Simulation summary

formula	space group	case	theory	remark	EA [eV]
3R-MoSSe	-	isolated sheet, 2-layer	LDA	doubtful	4.96
(110)-oriented MgPb<sub>2</sub>SeTe<sub>2</sub> surface	I4mm, tetragonal	9.4 Å thick layer	HSE06@PBE	-	3.57
(010)-oriented Al<sub>3</sub>As<sub>2</sub>Sb surface	Imm2, orthorhombic	12.4 Å thick layer	PBEsol	-	4.38
(11-20)-oriented AlAsIn<sub>2</sub>P<sub>2</sub> surface	P3m1, trigonal	4.1 Å thick layer	HSEsol	-	3.47